Simulation summary

Within PBE barriers and bonds in kinetic Monte Carlo, Pd on Pd(100), at 480 K and 0.05 ML/s is found to have a log₁₀ of the surface density of islands in 1/cm² of 12.06 and a bare seed fraction at 1 ML of 4.85 %. Within PBE barriers and bonds in kinetic Monte Carlo, the Rh epilayer grown at 0.05 monolayers/s on a (100)-oriented Rh substrate at 520 K is found to have a log₁₀ of the surface density of islands in 1/cm² of 12.75 and a bare seed fraction at 1 ML of 11.0 %. Within PBE barriers and bonds in kinetic Monte Carlo, the Ag epilayer grown at 0.02 monolayers/s on a (100)-oriented Ag substrate at 260 K is found to have a log₁₀ of the surface density of islands in 1/cm² of 12.45 and a bare seed fraction at 1 ML of 10.3 %. Cu/Pd(100) grown at −2% strain, 365 K and 0.5 ML s⁻¹ was studied in PBE barriers and bonds in kinetic Monte Carlo, where its log₁₀ of the surface density of islands in 1/cm² equals 12.92 and its bare seed fraction at 1 ML equals 1.07 %. Within PBE barriers and bonds in kinetic Monte Carlo, Cu on Rh(100), at 410 K and 0.05 ML/s is found to have a log₁₀ of the surface density of islands in 1/cm² of 12.04 and a bare seed fraction at 1 ML of 8.71 %. copper homoepitaxy on the (100) surface with +2% lattice strain, a growth temperature of 308 K and a growth rate of 0.001 ML/s was studied in PBE barriers and bonds in kinetic Monte Carlo, where its log₁₀ of the surface density of islands in 1/cm² equals 12.48 and its bare seed fraction at 1 ML equals 4.98 %.